First-principles data

At the HSE03 level, RhCoCu₂Al₆ (No. 156) shows a density of states within about 0.2 eV of the Fermi energy of 0.253 states/eV per atom.

According to LDA, the ScZrTi₂P₂ (100) surface (No. 107) (7.3 Å thick film) has a density of states within about 0.2 eV of the Fermi energy of 1.062 states/eV per atom.

At the HSE06 level, the CrMnRuSb (110) surface (No. 216) (4.3 Å thick film) shows a density of states within about 0.2 eV of the Fermi energy of 0.215 states/eV per atom, a spin polarisation of the electronic states near the Fermi level of 55.80 % and a maximum spin magnetic moment on a single atom of 4.358 μ_B.

According to PBEsol, a (111) surface slab of VRu₃ (≈9 Å thick, Ru → Ni substitution at the outermost Ru sites) has a density of states within about 0.2 eV of the Fermi energy of 1.190 states/eV per atom.

According to r²SCAN, AgIn (P21/m) has a density of states within about 0.2 eV of the Fermi energy of 0.281 states/eV per atom and a ⟨vF⟩ of 11.43 10⁵ m/s.

According to HSE06, the (010) surface of Au4InSn2 (Pbam) (5.2 Å film) (remark: doubtful) has a density of states within about 0.2 eV of the Fermi energy of 0.325 states/eV per atom.

According to PBEsol, the LuAg₄ (110) surface (No. 87) (9.4 Å thick film) has a density of states within about 0.2 eV of the Fermi energy of 0.419 states/eV per atom.

At the PBEsol level, the (11-20) surface of Hf4SnC2Se (P-6m2) (5.0 Å film) shows a density of states within about 0.2 eV of the Fermi energy of 0.653 states/eV per atom.

According to r2SCAN+rVV10, the TiZn (101) surface (No. 123) (4.5 Å thick film) has a density of states within about 0.2 eV of the Fermi energy of 1.567 states/eV per atom.

At the r²SCAN level, Ba2PtCu (R3m) shows a density of states within about 0.2 eV of the Fermi energy of 0.833 states/eV per atom.

At the PBEsol level, the (100) surface of SrMnSb2 (P4/nmm) (6.5 Å film) (remark: not the ground state) shows a density of states within about 0.2 eV of the Fermi energy of 0.609 states/eV per atom, a spin polarisation of the electronic states near the Fermi level of -15.44 % and a maximum spin magnetic moment on a single atom of 2.428 μ_B.

According to HSEsol, Rh₅Pt₃ (No. 123) has a density of states within about 0.2 eV of the Fermi energy of 1.082 states/eV per atom.

According to AM05, PdAu₂Sn₂Sb₂ (No. 12) has a density of states within about 0.2 eV of the Fermi energy of 0.431 states/eV per atom.

At the r2SCAN+SOC level, the V₃WAl₂C₂ (112̄0) surface (No. 156) (4.4 Å thick film) shows a density of states within about 0.2 eV of the Fermi energy of 0.419 states/eV per atom.

According to PBEsol, the (100) surface of Y3IrO (Cmcm) (5.5 Å film) has a density of states within about 0.2 eV of the Fermi energy of 0.853 states/eV per atom.

According to PBEsol, the (11-20) surface of YAuSi (P63mc) (10.6 Å film) has a density of states within about 0.2 eV of the Fermi energy of 0.377 states/eV per atom.